First-principles data

## Zr2CrN3 (zirconium chromium nitride) in #71, (010) face, slab thickness = 4.5 Å
r2SCAN results
density of electronic states g(E) within roughly 0.2 eV on either side of the Fermi level: 0.208 states/eV per atom
spin polarisation near the Fermi level: -52.48 %
largest single-site spin moment (m_max): 3.055 Bohr magnetons

## zinc-blende ZnS in F-43m, Co substituting for Zn, 25% Co
AM05+U+SOC results
cell spin magnetic moment: 2.996 Bohr magnetons
largest single-site spin moment (m_max): 2.628 Bohr magnetons
largest single-atom μ_orb (magnitude): 0.259 Bohr magnetons

## intermetallic CaCuBi(10-10) surface in #189, slab thickness = 6.2 Å
r2SCAN+D3(BJ)-ATM results
remark: doubtful
density of electronic states g(E) within roughly 0.2 eV on either side of the Fermi level: 0.043 states/eV per atom

## Al8C2S7O in #8
HSE06 results
mean atomic volume: 19 Å^3/atom

## K2CaSnO4 (potassium calcium tin oxide) in #10, neutral Ca on the Sn site (CaSn), supercell of 32 atoms
PBEsol results
cell spin magnetic moment: 2 Bohr magnetons
largest single-site spin moment (m_max): 0.355 Bohr magnetons

## La6GeP2Te3 in #2, neutral La monovacancy (VLa) (next to 2 Ge, 1 P and 3 Te), supercell of 36 atoms
SG4 results
remark: doubtful: the average over energy may be far from the value at the Fermi level itself, and can even change the other way
density of electronic states g(E) within roughly 0.4 eV on either side of the Fermi level: 0.376 states/eV per atom

## InSiTe3 in #162, Cu atom occupying an In lattice site (CuIn), 1 in every 6 substituted
r2SCAN results
remark: doubtful: it includes the strain energy of another functional's geometry
energy of substitution: 2.0 eV

## SnCdHg2S4 (tin cadmium mercury sulfide) in #82
HSE06 results
calculated bandgap: 1.6 eV

## Nb2O2F3 in C2/c
PBEsol results
E_form: -2.8 eV per atom

## Co3Zn in R-3m, (10-10) surface, 6.5 Å film
HSE06 results
calculated bandgap: 0.0 eV

## Sr2Mn4SiGe3 in #38
SevenNet-l3i5 (machine-learned potential) results
remark: doubtful: it relaxed to a cell whose proportions differ from the given one's by over 8%
G_Hill: 35.11 GPa
E_VRH: 86.97 GPa
highest Γ-point phonon frequency of the simulation cell: 309.8 cm^-1
energy relative to the composition-weighted average of SrMn2Ge2 and SrMn2Si2 in their I4/mmm forms: -3.506 meV/atom
polycrystalline Poisson's ratio ν (Hill average): 0.238
speed of sound (longitudinal, polycrystalline): 4.266 km s⁻¹

## intermetallic ScZnIn(11-20) surface in #186, slab thickness = 6.7 Å
PBEsol results
E_vac − EF: 4.3 eV

## rocksalt SrPo(110) surface, slab thickness = 11.9 Å
HSEsol results
electron affinity χ: 2.8 eV

## In3AlN4 in Amm2, neutral In vacancy (site 2 of 2), 32-atom cell
r2SCAN results
average outward displacement of the defect's nearest neighbors: 0.155 Å
maximum change in position of a host atom: 0.310 Å

## intermetallic NbW3Mo in #42
r2SCAN results
lattice parameter along the a axis: 3.181 Å
lattice parameter b: 4.504 Å
unit-cell edge length c: 22.61 Å
density ρ: 15.18 g/cc
average nearest-neighbor distance ⟨dNN⟩: 2.732 Å
shortest nearest-neighbor distance: 2.722 Å

## Na2ThF6 (sodium thorium fluoride) in #162, (11-20) face, slab thickness = 8.4 Å
HSE12+SOC results
remark: doubtful: it includes the strain energy of another functional's geometry
specific surface energy: 0.5 J/m2

## Ga2AlAs3 in C2, (100) surface, 18.0 Å film
vdW-DF3-opt2 results
IP: 5.2 eV

## Nb4V2Mo3 in P-3m1, (0001) surface, 16.3 Å film
HSE06 results
remark: doubtful: it includes the strain energy of another functional's geometry
specific surface energy: 3.1 J/m2

## Ni6Zn2N (nickel zinc nitride) in #225, (111) face, slab thickness = 16.6 Å
PBEsol results
density of electronic states g(E) within roughly 0.2 eV on either side of the Fermi level: 0.521 states/eV per atom

## K2AgCoH6 (potassium silver cobalt hydride) in #164
r2SCAN results
E_form: -0.2 eV per atom

## Li5ReO6 (lithium rhenium oxide) in #12, Ni atom occupying a Li lattice site (NiLi) (site 1 of 3), 1 in every 20 substituted
r2SCAN+rVV10 results
cell spin magnetic moment: 1 Bohr magnetons
largest single-site spin moment (m_max): 1.618 Bohr magnetons

## intermetallic Ag5Sn(010) surface in #65, slab thickness = 12.1 Å
r2SCAN results
E_vac − EF: 4.2 eV

## intermetallic Pt7Cu5 in #99, Ni atom occupying a Pt lattice site (NiPt) (site 4 of 7), dopant: Ni, 14.3%
LAK results
density of electronic states g(E) within roughly 0.4 eV on either side of the Fermi level: 0.776 states/eV per atom
spin polarisation near the Fermi level: -17.42 %
cell spin magnetic moment: 1.682 Bohr magnetons
largest single-site spin moment (m_max): 0.941 Bohr magnetons

## Ga5AlP5As in #1
PBEsol results
remark: doubtful: it relaxed to a cell whose proportions differ from the given one's by over 8%
calculated maximum gap around the Fermi energy: 0.507 eV
calculated highest occupied to lowest unoccupied eigenvalue gap: 0.507 eV